Calculated properties

Task: estimate the SevenNet-l3i5 (machine-learned potential) result for Sn3InLu2O6 (space group C2/m) ((010) in-plane biaxial strain of -3%).
Answer: volume 15.5 Å³ per atom